DFT results

r²SCAN+rVV10 run on Ni2Te3Ti (P21/m), niobium dopant on a titanium site, 1 in 4 finished: unit cell dimension a = 7.378 Å, length of lattice vector b = 3.778 Å, lattice parameter c = 10.15 Å, average bond length at the dopant site (10 nearest neighbors) = 2.792 Å, ΔV_atom/V_atom = 0.298 %
r2SCAN run on Sr2SnO4 (Cmce), P substituting for Sn, 25% P finished: unit cell dimension a = 5.643 Å, length of lattice vector b = 12.57 Å, lattice parameter c = 5.685 Å, average bond length at the dopant site (6 nearest neighbors) = 1.780 Å, ΔV_atom/V_atom = -3.123 %
r2SCAN run on TaW3 (P4/mmm), niobium dopant on a tungsten site (next to 8 W), 1 in 24 finished: unit cell dimension a = 4.523 Å, lattice parameter c = 3.199 Å, average bond length at the dopant site (8 nearest neighbors) = 2.789 Å, ΔV_atom/V_atom = 0.348 %
r²SCAN+D3(BJ) run on S2Se6TaW3 (P3m1), nitrogen dopant on a sulfur site (site 2 of 2), 1 in 6 finished: unit cell dimension a = 3.296 Å, lattice parameter c = 25.61 Å, average bond length at the dopant site (3 nearest neighbors) = 2.020 Å, ΔV_atom/V_atom = -0.737 %
r2SCAN run on Ba2MgGa7 (P-4m2), Sn substituting for Mg, 1 in 4 finished: unit cell dimension a = 4.579 Å, lattice parameter c = 11.02 Å, average bond length at the dopant site (4 nearest neighbors) = 2.778 Å, ΔV_atom/V_atom = 0.600 %
r2SCAN run on C24Mg15Na (Cm) finished: unit cell dimension a = 10.60 Å, length of lattice vector b = 14.77 Å, lattice parameter c = 8.346 Å
PBEsol run on Al3MoTi2, thin (100)-oriented layer, about 8 Å thick (on the ordered crystal's own axes) finished: unit cell dimension a = 4.196 Å, length of lattice vector b = 10.83 Å, average nearest-neighbor distance = 2.637 Å, thickness between the outermost atoms = 6.178 Å
r2SCAN run on AlNTi2 (P63/mmc), silicon dopant on an aluminum site, 25% Si finished: unit cell dimension a = 2.975 Å, lattice parameter c = 13.42 Å, average bond length at the dopant site (12 nearest neighbors) = 2.815 Å, ΔV_atom/V_atom = -1.575 %
r2SCAN run on Ga3Al2SbN3As3 (P31m) finished: unit cell dimension a = 6.101 Å, lattice parameter c = 6.476 Å, volumetric mass density = 5.184 g/cc, average nearest-neighbor distance = 2.101 Å, shortest interatomic distance d_min = 1.884 Å
PBEsol run on Ge4HfTi (Amm2) finished: unit cell dimension a = 3.717 Å, length of lattice vector b = 3.719 Å, lattice parameter c = 14.43 Å, volumetric mass density = 8.606 g/cc, average nearest-neighbor distance = 2.637 Å, shortest interatomic distance d_min = 2.582 Å
HSE06 run on MgAl2GeO6 (C2/c), Au substituting for Mg, 1 in 4 finished: unit cell dimension a = 8.766 Å, length of lattice vector b = 10.43 Å, lattice parameter c = 5.584 Å, average bond length at the dopant site (6 nearest neighbors) = 2.422 Å, ΔV_atom/V_atom = 2.410 %
r2SCAN run on Ir4Mg8Sr (I4/mmm) finished: unit cell dimension a = 9.204 Å, lattice parameter c = 5.722 Å
PBEsol run on NiSi4Ta2Ti (Pmm2), molybdenum dopant on a titanium site, 1 in 4 finished: unit cell dimension a = 3.344 Å, length of lattice vector b = 7.455 Å, lattice parameter c = 4.580 Å, average bond length at the dopant site (10 nearest neighbors) = 2.687 Å, ΔV_atom/V_atom = 0.065 %
r2SCAN run on HfP6Zr5 (C2/m), titanium dopant on a zirconium site (site 3 of 3), 1 in 15 finished: unit cell dimension a = 6.443 Å, length of lattice vector b = 11.17 Å, lattice parameter c = 6.466 Å, average bond length at the dopant site (6 nearest neighbors) = 2.576 Å, ΔV_atom/V_atom = -0.814 %
r2SCAN run on AlN2Sc (R3m) finished: unit cell dimension a = 3.253 Å, lattice parameter c = 32.48 Å
r2SCAN run on MgPt2Si2 (C2/m) finished: unit cell dimension a = 5.489 Å, length of lattice vector b = 6.850 Å, lattice parameter c = 4.811 Å
r2SCAN run on rock-salt TaC (Fm-3m), Fe substituting for Ta, 1 in 16 finished: unit cell dimension a = 4.455 Å, average bond length at the dopant site (6 nearest neighbors) = 2.229 Å, ΔV_atom/V_atom = -0.473 %
PBEsol run on Ba3Fe2O9Ti (P-3m1), gallium dopant on an iron site (site 3 of 3), 1 in 4 finished: unit cell dimension a = 5.646 Å, lattice parameter c = 13.78 Å, average bond length at the dopant site (6 nearest neighbors) = 2.019 Å, ΔV_atom/V_atom = 2.914 %
r2SCAN run on Ag2NbPd5 (I4/mmm), platinum dopant on a palladium site (next to 4 Ag, 2 Nb and 6 Pd), 1 in 20 finished: unit cell dimension a = 4.001 Å, lattice parameter c = 15.69 Å, average bond length at the dopant site (12 nearest neighbors) = 2.814 Å, ΔV_atom/V_atom = 0.100 %
r2SCAN run on Cd4Hg3S8Zn (Pm), indium dopant on a mercury site (site 3 of 3), 16.7% In finished: unit cell dimension a = 10.13 Å, length of lattice vector b = 4.126 Å, lattice parameter c = 10.16 Å, average bond length at the dopant site (4 nearest neighbors) = 2.507 Å, ΔV_atom/V_atom = 0.950 %
r2SCAN run on BaZnSn2 (C2/c) finished: unit cell dimension a = 5.059 Å, length of lattice vector b = 19.42 Å, lattice parameter c = 4.744 Å
r2SCAN run on YNiAl5 (P4/mmm), Sc substituting for Y, 1 in 4 finished: unit cell dimension a = 4.180 Å, lattice parameter c = 6.762 Å, average bond length at the dopant site (12 nearest neighbors) = 2.912 Å, ΔV_atom/V_atom = -1.577 %
HSE06 run on MgSSe2Zn2 (I-4m2), tellurium dopant on a selenium site, 1 in 10 finished: unit cell dimension a = 4.035 Å, lattice parameter c = 17.26 Å, average bond length at the dopant site (4 nearest neighbors) = 2.665 Å, ΔV_atom/V_atom = 1.632 %
r2SCAN run on Sc4Rh2Ga (R-3m) finished: unit cell dimension a = 4.590 Å, lattice parameter c = 22.00 Å, volumetric mass density = 5.651 g/cc, average nearest-neighbor distance = 2.747 Å, shortest interatomic distance d_min = 2.726 Å